DFT results

Compound, Symmetry, System, Functional, Remark, Result
norsethite BaC2MgO6, "R-3c, #167", conduction-band electrons, r²SCAN+SOC, -, thermopower at 300 K for a doping level of 1e+18 cm⁻³ -503 μV/K; thermopower at 300 K for a doping level of 1e+19 cm⁻³ -308 μV/K; thermopower at 300 K for a doping level of 1e+20 cm⁻³ -141 μV/K; thermopower at 300 K for a doping level of 1e+21 cm⁻³ -44 μV/K
monoclinic InSbSe4, "P2/m, #10", conduction-band electrons, r²SCAN+SOC, "The undoped crystal's own electrons and holes change the coefficient by 10 μV/K or more up to 10²⁰ per cm³ at 300 K, up to 10²⁰ at 600 K and up to 10²⁰ at 900 K, and the second set's often at heavier doping and lower temperature too. Those values, of which some even have their sign reversed, hang on the overlap, and on giving electrons and holes the same relaxation time. r2SCAN can close a real gap. HSE06 gives these bands a gap of 0.11 eV", thermopower at 300 K for a doping level of 1e+18 cm⁻³ 8 μV/K; thermopower at 300 K for a doping level of 1e+19 cm⁻³ 7 μV/K; thermopower at 300 K for a doping level of 1e+20 cm⁻³ -4 μV/K; thermopower at 300 K for a doping level of 1e+21 cm⁻³ -26 μV/K
monoclinic P2Pd, "C2/c, #15", conduction-band electrons, r²SCAN+SOC, "The undoped crystal's own electrons and holes change the coefficient by 10 μV/K or more up to 10¹⁸ per cm³ at 600 K and up to 10¹⁹ at 900 K, and the second set's often at heavier doping and lower temperature too. Those values hang on the gap, and on giving electrons and holes the same relaxation time. r2SCAN usually makes a gap too narrow. HSE06 gives these bands a gap of 0.99 eV", thermopower at 300 K for a doping level of 1e+18 cm⁻³ -423 μV/K; thermopower at 300 K for a doping level of 1e+19 cm⁻³ -236 μV/K; thermopower at 300 K for a doping level of 1e+20 cm⁻³ -115 μV/K; thermopower at 300 K for a doping level of 1e+21 cm⁻³ -42 μV/K
triclinic In2S3SeZn, "P1, #1", free holes, r²SCAN+SOC, -, thermopower at 300 K for a doping level of 1e+18 cm⁻³ 493 μV/K; thermopower at 300 K for a doping level of 1e+19 cm⁻³ 301 μV/K; thermopower at 300 K for a doping level of 1e+20 cm⁻³ 144 μV/K; thermopower at 300 K for a doping level of 1e+21 cm⁻³ 67 μV/K
rhombohedral AlInSe6Zn3, "R3, #146", conduction-band electrons, r²SCAN+SOC, -, thermopower at 300 K for a doping level of 1e+18 cm⁻³ -277 μV/K; thermopower at 300 K for a doping level of 1e+19 cm⁻³ -110 μV/K; thermopower at 300 K for a doping level of 1e+20 cm⁻³ -29 μV/K
monoclinic BeSe2Zn, "Cm, #8", free holes, r²SCAN+SOC, -, thermopower at 300 K for a doping level of 1e+18 cm⁻³ 436 μV/K; thermopower at 300 K for a doping level of 1e+19 cm⁻³ 248 μV/K; thermopower at 300 K for a doping level of 1e+20 cm⁻³ 112 μV/K; thermopower at 300 K for a doping level of 1e+21 cm⁻³ 46 μV/K
hexagonal PSr, "P-62m, #189", free holes, r²SCAN+SOC, "The undoped crystal's own electrons and holes change the coefficient by 10 μV/K or more up to 10¹⁹ per cm³ at 900 K, and the second set's often at heavier doping and lower temperature too. Those values hang on the gap, and on giving electrons and holes the same relaxation time. r2SCAN usually makes a gap too narrow. HSE06 gives these bands a gap of 1.12 eV", thermopower at 300 K for a doping level of 1e+18 cm⁻³ 485 μV/K; thermopower at 300 K for a doping level of 1e+19 cm⁻³ 293 μV/K; thermopower at 300 K for a doping level of 1e+20 cm⁻³ 128 μV/K; thermopower at 300 K for a doping level of 1e+21 cm⁻³ 35 μV/K
monoclinic As4Ba2CaGa2, "C2/m, #12", free holes, HSE06+SOC, -, thermopower at 300 K for a doping level of 1e+18 cm⁻³ 572 μV/K; thermopower at 300 K for a doping level of 1e+19 cm⁻³ 375 μV/K; thermopower at 300 K for a doping level of 1e+20 cm⁻³ 190 μV/K; thermopower at 300 K for a doping level of 1e+21 cm⁻³ 53 μV/K
cubic Mg3N2, "Ia-3, #206", conduction-band electrons, HSE06+SOC, -, thermopower at 300 K for a doping level of 1e+18 cm⁻³ -298 μV/K; thermopower at 300 K for a doping level of 1e+19 cm⁻³ -124 μV/K; thermopower at 300 K for a doping level of 1e+20 cm⁻³ -32 μV/K
tetragonal HfMgN2, "I41/amd, #141", free holes, r²SCAN+SOC, -, thermopower at 300 K for a doping level of 1e+18 cm⁻³ 468 μV/K; thermopower at 300 K for a doping level of 1e+19 cm⁻³ 278 μV/K; thermopower at 300 K for a doping level of 1e+20 cm⁻³ 121 μV/K; thermopower at 300 K for a doping level of 1e+21 cm⁻³ 47 μV/K
MgCd2ZnSe4, I-4, electrons, HSE06+SOC, -, thermopower at 300 K for a doping level of 1e+18 cm⁻³ -254 μV/K; thermopower at 300 K for a doping level of 1e+19 cm⁻³ -93 μV/K; thermopower at 300 K for a doping level of 1e+20 cm⁻³ -24 μV/K
orthorhombic AgRb2S4Ta, "Fddd, #70", conduction-band electrons, HSE06+SOC, -, thermopower at 300 K for a doping level of 1e+18 cm⁻³ -706 μV/K; thermopower at 300 K for a doping level of 1e+19 cm⁻³ -507 μV/K; thermopower at 300 K for a doping level of 1e+20 cm⁻³ -310 μV/K; thermopower at 300 K for a doping level of 1e+21 cm⁻³ -118 μV/K
orthorhombic Ag3PSe4, "Pmn21, #31", free holes, r²SCAN+SOC, "The undoped crystal's own electrons and holes change the coefficient by 10 μV/K or more up to 10¹⁹ per cm³ at 900 K, and the second set's often at heavier doping and lower temperature too. Those values hang on the gap, and on giving electrons and holes the same relaxation time. r2SCAN usually makes a gap too narrow. HSE06 gives these bands a gap of 1.40 eV", thermopower at 300 K for a doping level of 1e+18 cm⁻³ 606 μV/K; thermopower at 300 K for a doping level of 1e+19 cm⁻³ 408 μV/K; thermopower at 300 K for a doping level of 1e+20 cm⁻³ 218 μV/K; thermopower at 300 K for a doping level of 1e+21 cm⁻³ 73 μV/K
Ba2P7Br, P21/m, electrons, r²SCAN+SOC, -, thermopower at 300 K for a doping level of 1e+18 cm⁻³ -521 μV/K; thermopower at 300 K for a doping level of 1e+19 cm⁻³ -326 μV/K; thermopower at 300 K for a doping level of 1e+20 cm⁻³ -150 μV/K; thermopower at 300 K for a doping level of 1e+21 cm⁻³ -56 μV/K
scheelite-type CaO4W, -, conduction-band electrons, HSE06+SOC, -, thermopower at 300 K for a doping level of 1e+18 cm⁻³ -658 μV/K; thermopower at 300 K for a doping level of 1e+19 cm⁻³ -460 μV/K; thermopower at 300 K for a doping level of 1e+20 cm⁻³ -266 μV/K; thermopower at 300 K for a doping level of 1e+21 cm⁻³ -108 μV/K
rhombohedral ordered CdTe0.5S0.5, "R3m, #160", free holes, HSE06+SOC, -, thermopower at 300 K for a doping level of 1e+18 cm⁻³ 403 μV/K; thermopower at 300 K for a doping level of 1e+19 cm⁻³ 216 μV/K; thermopower at 300 K for a doping level of 1e+20 cm⁻³ 80 μV/K; thermopower at 300 K for a doping level of 1e+21 cm⁻³ 18 μV/K
cubic Ba3In2O11Zn5, "F-43m, #216", conduction-band electrons, HSE06+SOC, -, thermopower at 300 K for a doping level of 1e+18 cm⁻³ -335 μV/K; thermopower at 300 K for a doping level of 1e+19 cm⁻³ -153 μV/K; thermopower at 300 K for a doping level of 1e+20 cm⁻³ -42 μV/K
BaSr2Bi2, P-3m1, holes, r²SCAN+SOC, "The undoped crystal's own electrons and holes change the coefficient by 10 μV/K or more up to 10¹⁸ per cm³ at 900 K, and the second set's often at heavier doping and lower temperature too. Those values hang on the gap, and on giving electrons and holes the same relaxation time. r2SCAN usually makes a gap too narrow. HSE06 gives these bands a gap of 1.01 eV", thermopower at 300 K for a doping level of 1e+18 cm⁻³ 476 μV/K; thermopower at 300 K for a doping level of 1e+19 cm⁻³ 285 μV/K; thermopower at 300 K for a doping level of 1e+20 cm⁻³ 128 μV/K; thermopower at 300 K for a doping level of 1e+21 cm⁻³ 67 μV/K
rhombohedral Ag3NO3Se, "R3c, #161", conduction-band electrons, r²SCAN+SOC, "The undoped crystal's own electrons and holes change the coefficient by 10 μV/K or more up to 10¹⁸ per cm³ at 900 K, and the second set's often at heavier doping and lower temperature too. Those values hang on the gap, and on giving electrons and holes the same relaxation time. r2SCAN usually makes a gap too narrow. HSE06 gives these bands a gap of 1.84 eV", thermopower at 300 K for a doping level of 1e+18 cm⁻³ -397 μV/K; thermopower at 300 K for a doping level of 1e+19 cm⁻³ -207 μV/K; thermopower at 300 K for a doping level of 1e+20 cm⁻³ -66 μV/K
orthorhombic AsLaS, "Pnma, #62", free holes, HSE06+SOC, -, thermopower at 300 K for a doping level of 1e+18 cm⁻³ 120 μV/K; thermopower at 300 K for a doping level of 1e+19 cm⁻³ 131 μV/K; thermopower at 300 K for a doping level of 1e+20 cm⁻³ 34 μV/K
orthorhombic AgAlSTe, "I212121, #24", free holes, HSE06+SOC, -, thermopower at 300 K for a doping level of 1e+18 cm⁻³ 449 μV/K; thermopower at 300 K for a doping level of 1e+19 cm⁻³ 260 μV/K; thermopower at 300 K for a doping level of 1e+20 cm⁻³ 137 μV/K; thermopower at 300 K for a doping level of 1e+21 cm⁻³ 87 μV/K
Sr2TaO3N, Cmcm, holes, HSE06+SOC, -, thermopower at 300 K for a doping level of 1e+18 cm⁻³ 530 μV/K; thermopower at 300 K for a doping level of 1e+19 cm⁻³ 332 μV/K; thermopower at 300 K for a doping level of 1e+20 cm⁻³ 138 μV/K; thermopower at 300 K for a doping level of 1e+21 cm⁻³ 20 μV/K
cubic CuS8Sc5, "F-43m, #216", conduction-band electrons, HSE06+SOC, -, thermopower at 300 K for a doping level of 1e+18 cm⁻³ -529 μV/K; thermopower at 300 K for a doping level of 1e+19 cm⁻³ -334 μV/K; thermopower at 300 K for a doping level of 1e+20 cm⁻³ -162 μV/K; thermopower at 300 K for a doping level of 1e+21 cm⁻³ -47 μV/K
alpha-GeTe, "R3m, #160", conduction-band electrons, r²SCAN+SOC, "The undoped crystal's own electrons and holes change the coefficient by 10 μV/K or more up to 10¹⁸ per cm³ at 600 K and up to 10¹⁹ at 900 K, and the second set's often at heavier doping and lower temperature too. Those values hang on the gap, and on giving electrons and holes the same relaxation time. r2SCAN usually makes a gap too narrow. HSE06 gives these bands a gap of 0.61 eV", thermopower at 300 K for a doping level of 1e+18 cm⁻³ -406 μV/K; thermopower at 300 K for a doping level of 1e+19 cm⁻³ -217 μV/K; thermopower at 300 K for a doping level of 1e+20 cm⁻³ -100 μV/K; thermopower at 300 K for a doping level of 1e+21 cm⁻³ -70 μV/K
hexagonal CdNa2Sn, "P63/mmc, #194", free holes, r²SCAN+SOC, "The undoped crystal's own electrons and holes change the coefficient by 10 μV/K or more up to 10²⁰ per cm³ at 300 K, up to 10²⁰ at 600 K and up to 10²⁰ at 900 K, and the second set's often at heavier doping and lower temperature too. Those values, of which some even have their sign reversed, hang on the overlap, and on giving electrons and holes the same relaxation time. r2SCAN can close a real gap. HSE06 gives these bands no gap", thermopower at 300 K for a doping level of 1e+18 cm⁻³ -4 μV/K; thermopower at 300 K for a doping level of 1e+19 cm⁻³ -3 μV/K; thermopower at 300 K for a doping level of 1e+20 cm⁻³ 9 μV/K; thermopower at 300 K for a doping level of 1e+21 cm⁻³ 28 μV/K
monoclinic Bi2O4Sr, "C2/m, #12", free holes, HSE06+SOC, -, thermopower at 300 K for a doping level of 1e+18 cm⁻³ 674 μV/K; thermopower at 300 K for a doping level of 1e+19 cm⁻³ 476 μV/K; thermopower at 300 K for a doping level of 1e+20 cm⁻³ 282 μV/K; thermopower at 300 K for a doping level of 1e+21 cm⁻³ 116 μV/K
cubic ordered Cd0.875Zn0.125Te, "F-43m, #216", conduction-band electrons, HSE06+SOC, -, thermopower at 300 K for a doping level of 1e+18 cm⁻³ -208 μV/K; thermopower at 300 K for a doping level of 1e+19 cm⁻³ -68 μV/K
YCuW2O8, P-1, electrons, HSE06+SOC, -, thermopower at 300 K for a doping level of 1e+18 cm⁻³ -622 μV/K; thermopower at 300 K for a doping level of 1e+19 cm⁻³ -424 μV/K; thermopower at 300 K for a doping level of 1e+20 cm⁻³ -230 μV/K; thermopower at 300 K for a doping level of 1e+21 cm⁻³ -74 μV/K
tetragonal BO4V, "I-4, #82", free holes, HSE06+SOC, -, thermopower at 300 K for a doping level of 1e+18 cm⁻³ 764 μV/K; thermopower at 300 K for a doping level of 1e+19 cm⁻³ 566 μV/K; thermopower at 300 K for a doping level of 1e+20 cm⁻³ 369 μV/K; thermopower at 300 K for a doping level of 1e+21 cm⁻³ 189 μV/K
monoclinic BGaH6, "C2/c, #15", free holes, r²SCAN+SOC, -, thermopower at 300 K for a doping level of 1e+18 cm⁻³ 603 μV/K; thermopower at 300 K for a doping level of 1e+19 cm⁻³ 406 μV/K; thermopower at 300 K for a doping level of 1e+20 cm⁻³ 218 μV/K; thermopower at 300 K for a doping level of 1e+21 cm⁻³ 77 μV/K
monoclinic Ba2H7O7Tl, "C2/c, #15", conduction-band electrons, HSE06+SOC, -, thermopower at 300 K for a doping level of 1e+18 cm⁻³ -408 μV/K; thermopower at 300 K for a doping level of 1e+19 cm⁻³ -217 μV/K; thermopower at 300 K for a doping level of 1e+20 cm⁻³ -71 μV/K
orthorhombic BaO3Sn2, "Imma, #74", free holes, r²SCAN+SOC, "The undoped crystal's own electrons and holes change the coefficient by 10 μV/K or more up to 10¹⁸ per cm³ at 900 K, and the second set's often at heavier doping and lower temperature too. Those values hang on the gap, and on giving electrons and holes the same relaxation time. r2SCAN usually makes a gap too narrow. HSE06 gives these bands a gap of 1.28 eV", thermopower at 300 K for a doping level of 1e+18 cm⁻³ 479 μV/K; thermopower at 300 K for a doping level of 1e+19 cm⁻³ 285 μV/K; thermopower at 300 K for a doping level of 1e+20 cm⁻³ 125 μV/K; thermopower at 300 K for a doping level of 1e+21 cm⁻³ 26 μV/K